{"compound": "antiperovskite Mg3NSb", "method": "r2SCAN", "ΔEf [eV/atom]": -0.76}
{"compound": "CuLi2Rh", "space_group": "R-3m", "method": "r2SCAN", "ΔEf [eV/atom]": -0.07}
{"compound": "GeMg2N2Na", "space_group": "P21/m", "method": "r2SCAN+rVV10", "ΔEf [eV/atom]": -0.40}
{"compound": "rock-salt AgBr", "method": "r2SCAN", "ΔEf [eV/atom]": -0.46, "measured": "formation enthalpy = -100.4 kJ/mol (298.15 K)"}
{"compound": "O4TaTi", "space_group": "Cmmm", "method": "r2SCAN+rVV10", "ΔEf [eV/atom]": -3.17}
{"compound": "Sc3Hf3OsSb2", "space_group": "P-62m", "method": "r2SCAN", "ΔEf [eV/atom]": -0.65}
{"compound": "matlockite-type BaFI", "space_group": "P4/nmm", "method": "rev-vdW-DF2", "ΔEf [eV/atom]": -3.02}
{"compound": "Ca2TiSiO6", "space_group": "Fm-3m", "method": "r2SCAN+rVV10", "ΔEf [eV/atom]": -3.35}